{"compound": "gas-phase dissociative electron attachment e⁻ + Si(CH2Ph)F3 → SiF3 + CH2Ph⁻", "method": "ωB97M-V//ωB97X-D3(BJ)", "remark": "not checked against measurements", "thermochemical threshold energy at 0 K [eV]": 2.96}
{"compound": "CH2NC(CH3)NC* dissociation to CHNC(CH3)NC* + H* on the CoSi(100) surface exposing both Co and Si", "method": "r2SCAN+rVV10//rev-vdW-DF2", "remark": "not checked against measurements; the slab's lower magnetic state isn't used", "reaction energy (each species adsorbed separately) [eV]": 0.35}
{"compound": "gaseous InCl(OEt)⁺", "system": "singlet, cation of: chloro(ethoxo)indium", "method": "ωB97X-D3(BJ)", "remark": "the ion is at best metastable", "Hirshfeld charge on the In atom [e]": 1.02, "Hirshfeld charge on the Cl atom [e]": -0.04, "Hirshfeld charge on the ethoxo ligand [e]": 0.02}
{"compound": "otherwise clean Ge(001)-2×1 with in-plane strain ε∥ = +1.5%", "system": "reaction SiH2* → SiH* + H* (decomposition of an adsorbed fragment; the group's H moves to a surface Ge atom that is two bonds from its site) bridging the two atoms of one dimer (Ge and Ge), 2.64 nm² cell", "method": "HSE06-D3(BJ)//r2SCAN+rVV10", "remark": "not checked against measurements", "reaction energy [eV]": 0.31}